Compound  System  Functional  Remark  Result
unsupported 5-cation-layer Hf0.5Zr0.5O2 (111) slab cleaved from the centrosymmetric orthorhombic Pbcn phase  indexed on a 4.9 × 5.7 × 5.2 Å cell, Hf and Zr in alternate planes, with 1 HF taken up on each face per 48 Å² cell  r2SCAN+rVV10  not checked against measurements; it may have no barrier to the lower form; sensitive to the arrangement of H; only metastable  ⟨q_Bader⟩ of cations in cation layer 1 (numbered from the higher-E_vac side) 2.65 e; ⟨q_Bader⟩ of cations in cation layer 2 (numbered from the higher-E_vac side) 2.68 e; ⟨q_Bader⟩ of cations in cation layer 3 (numbered from the higher-E_vac side) 2.68 e; ⟨q_Bader⟩ of cations in cation layer 4 (numbered from the higher-E_vac side) 2.68 e; ⟨q_Bader⟩ of cations in cation layer 5 (numbered from the higher-E_vac side) 2.65 e
a free-standing (111) film of 5 cation layers cut from cubic (Fm-3m) ZrO2  at +3% biaxial strain, bare, held to its symmetry  r2SCAN+rVV10  not checked against measurements; keeps its phase only while its symmetry is held  cation Bader charge averaged over cation layer 1 on both sides (layer 1 = outermost) 2.68 e; cation Bader charge averaged over cation layer 2 on both sides (layer 1 = outermost) 2.71 e; cation Bader charge averaged over cation layer 3 on both sides (layer 1 = outermost) 2.72 e